When a Ni atom (bonded to 6 C, and to Si and Co of the surface) of intact adsorbed NiCp2 on bare CoSi2(111), ending in a Si-Co-Si trilayer (coverage 0.91 per nm²) is calculated with RPBE ΔSCF on r2SCAN+rVV10 geometries (remark: not checked against measurements; partly dissociated, with a bond stretched by over 18%; less sure for a transition metal in a compound), the Ni 2p3/2 BE shift from Ni with 4 bonded C neighbors in Ni(CO)4 vapor (WF of the adsorbate-free surface added) is -3.70 eV.

We ran r2SCAN ΔSCF on r2SCAN+rVV10 geometries on a surface Ni atom (bonded to 4 Si, and to C of the adsorbate; 0.3 Å above the adsorbate-free surface's top heavy atom; one of 2 alike) beside intact adsorbed dicobalt hexacarbonyl tert-butylacetylene on bare NiSi(010), in the setting Pnma, whose b is the shortest axis (coverage 0.44 per nm²) (remark: its lab check passed, but had no case like this; the thin slab distorts; the surface is metastable, as it has a lower form; partly dissociated, with a bond stretched by over 18%; a bond of the surface opens) and found that its Ni 2p3/2 binding energy shift relative to the substrate peak is -0.47 eV, its initial-state term of ΔE_B(Ni 2p3/2) relative to the substrate line is -0.38 eV and its Ni 2p3/2 core-level shift from the substrate line (final-state part only) is -0.09 eV.

When a surface Ni atom (bonded to 9 Ni, and to 2 C and Mo of the adsorbate; 0.1 Å above the adsorbate-free surface's top heavy atom) beside reacted Mo(CO)6 (split into C5MoO5 (on Ni) and CO (on Ni)) on bare Ni(111) surface (surface coverage 1.20 nm⁻²) is calculated with r2SCAN ΔSCF on r2SCAN+rVV10 geometries (remark: its lab check passed, but had no case like this; other products may be lower; about the mean of a spin-split line), the Ni 2p3/2 binding energy shift relative to the substrate peak is 0.07 eV, the initial-state term of ΔE_B(Ni 2p3/2) relative to the substrate line is -0.24 eV and the Ni 2p3/2 core-level shift from the substrate line (final-state part only) is 0.31 eV.